rhombohedral Ga5PBi2Sb2 in R3m; PET-OMAD-S (machine-learned potential); shear modulus (VRH average) 23.59 GPa; Young's modulus (Voigt–Reuss–Hill average) 60.85 GPa; elastic constant C11 82.55 GPa; elastic constant C12 32.66 GPa; elastic constant C13 27.07 GPa; elastic constant C33 95.82 GPa
rhombohedral Rb3SbF6 in R3; GGA-PBEsol; shear modulus (VRH average) 7.87 GPa; Young's modulus (Voigt–Reuss–Hill average) 21.00 GPa; elastic constant C11 44.06 GPa; elastic constant C12 26.72 GPa; elastic constant C13 12.79 GPa; elastic constant C33 20.73 GPa